r²SCAN predicts that an O atom (bonded to 3 In; 3.49 Å from the defect) at interstitial H (charge -1; as a hydroxyl; nearest metals Ga at 2.3 Å, Ga at 2.8 Å, In at 3.3 Å, In at 3.3 Å and In at 3.6 Å) in amorphous InGaZnO4 quenched at 270 K/ps (remark: such values missed their lab check; a learned potential made the glass; metals trap two of the electrons, and in HSE06 such forms are almost never as stable as charge +1) has a quadrupole coupling C_Q of ¹⁷O of 4.99 MHz and a field-gradient asymmetry η of 0.85.